Calculated properties

According to DFT (PBE), Re1 S4 Ti1 (space group P-6m2, no. 187) (remark: doubtful: it includes the strain energy of another functional's geometry) has a formation energy from the elements of -0.76 eV atom⁻¹. According to DFT (PBE), barium monogermanide (BaGe) (space group P63/mmc, no. 194) (wurtzite input cell) has a formation energy from the elements of 0.20 eV atom⁻¹. According to DFT (PBEsol), C7 Ta5 Zr2 (space group C2/m, no. 12) has a formation energy from the elements of -0.78 eV atom⁻¹. According to MACE-MPA-0 (machine-learned potential), Cr1 N2 W1 (space group P3m1, no. 156) (remark: doubtful: it relaxed to a cell whose proportions differ from the given one's by over 8%) has a formation energy from the elements of -0.33 eV atom⁻¹.